Computed values

alpha-aluminum(III) oxide (space group No. 167), F_O–Zr_Al complex, charge +1, spin 1/2, about C1 symmetry, nucleus: Al with 6 O at 1.84 to 2.00 Å, 3.56 Å from the atom with the most spin by HSE06 hybrid DFT => e²qQ/h of ²⁷Al -5.19 MHz, EFG asymmetry parameter η 0.36, Voronoi spin population of the atom 0.004 electrons, s-projected spin magnetization within the atom's PAW sphere 0.002 electrons, net p-electron spin within the atom's projector augmented-wave sphere 0.002 electrons, d contribution to the site's PAW-sphere spin magnetisation 0.001 electrons
wurtzite AlN (space group P63mc), Y on Al's site, charge +1, spin 1/2, about Cs symmetry, nucleus: Al with 4 N at 1.85 to 1.91 Å, 1.91 Å from the atom with the most spin, mean of 2 alike by r²SCAN on HSE06 geometries => e²qQ/h of ²⁷Al 6.86 MHz, Voronoi spin population of the atom -0.006 electrons
hafnium(IV) oxide (HfO2) (space group No. 29), Al_Hf–H_i complex, charge -1, spin 1/2, about C1 symmetry, nucleus: Al with 6 O at 1.87 to 2.04 Å, part of the defect, 3.9 Å from the atom with the most spin by PBEsol on HSE06 geometries (remark: this charge is never the stable one; the electron may be partly the host's own) => e²qQ/h of ²⁷Al 2.92 MHz, Voronoi spin population of the atom 0.001 electrons